Calculated properties

crystal; case; theory; remark; result
NH2- and NH-covered beta-phase Si3N4(0001) (6.0 and 6.0 per nm², respectively); "surface N atom (bonded to 2 H and Si, and to Mo of the adsorbate; donating an H bond to N; level with the adsorbate-free surface's top heavy atom) beside the adsorbed product of the step Mo(CO)6 → Mo(CO)5* + CO, coverage = 0.67/nm2"; PBEsol ΔSCF on r2SCAN+rVV10 geometries; "its lab check passed, but had no case like this; the product may have lower forms"; "N 1s binding energy (referenced to the vacuum level of the adsorbate-free surface, calibrated to one measured line) 402.37 eV; XPS chemical shift of N 1s from the substrate component 1.82 eV"
dried amorphous SiO2, with strained, exposed Si and 1.4 free OH per nm²; N atom (bonded to 2 C, and to Si of the surface) of intact adsorbed 1,2,4-triazole, coverage 0.69 per nm²; r2SCAN ΔSCF on r2SCAN+rVV10 geometries; "its lab check passed, but had no case like this; one small patch, and a learned potential made the glass; the surface is metastable, as it has a lower form"; N 1s binding energy (referenced to the vacuum level of the adsorbate-free surface, calibrated to one measured line) 407.36 eV